DFT results

HSE06 run on TiCa7N6 (No. 72) finished: computed band gap = 2.19 eV
r²SCAN run on Y4Cu2Te3 (P-3m1) finished: bulk modulus B = 65 GPa